Calculated properties

r2SCAN predicts that MnFe14Si (Pm-3m) has a modulus of rigidity of 84 GPa and a Young's modulus of 216 GPa. r2SCAN gives a (211)-oriented surface of Ta₃Si₂ (P4/mbm) a surface energy σ of 2.13 J m-2. r2SCAN gives KCu₄Sb₂ (R3̄m) a V/N of 20.6 Å3/atom. r2SCAN predicts that a (010)-oriented surface of Sr₃Cd₂Sn₃ (Cmcm) (remark: on (010), next to Sn and Sr) has a dissociation barrier of adsorbed H₂ (r2SCAN) of 0.65 eV, a kinetic barrier to dissociative adsorption of H₂ gas with the r2SCAN meta-GGA of 0.554 eV, a r2SCAN dissociative adsorption energy of H₂ (adjacent fragments) of 0.42 eV and a transition-state energy E_TS for dissociative adsorption of H₂ (r²SCAN) of 0.55 eV. r2SCAN predicts that Sc2SiTe (P63/mmc) has a net magnetization of 0.00 μB per atom. a search for surface states (r2SCAN) gives orthorhombic perovskite LaGaO₃ (remark: may differ on a face or cut of like energy) a theoretical band gap narrowing due to unoccupied surface states of 0.76 eV, a theoretical energy by which filled surface states extend into the bandgap of 0.32 eV and a theoretical total in-gap energy width of surface states of 1.07 eV. r2SCAN+rVV10 predicts that the (012) surface of CS2 (Cmce) has a surface energy σ of 0.12 J m-2. r2SCAN+rVV10 gives Mn₁₃Ge₂ (P1̄) a magnetovolume expansion of 33.49 % and a Σ_M of 6.63 %. r2SCAN gives a (100)-oriented surface of Ag₂GeSeS₂ (Cmc2₁) a surface energy σ of 0.19 J m-2. r2SCAN gives weberite-type Y₃TaO₇ (C222₁) (spin-unpolarized) a theoretical smallest valence-to-conduction band separation at the same k-point of 4.35 eV. r2SCAN gives a (100)-oriented surface of L12 Fe₃Ni (Pm3̄m) a surface energy σ of 2.42 J m-2. r2SCAN predicts that LaMg11Zn (C2/m) has a net magnetization of 0.00 μB per atom.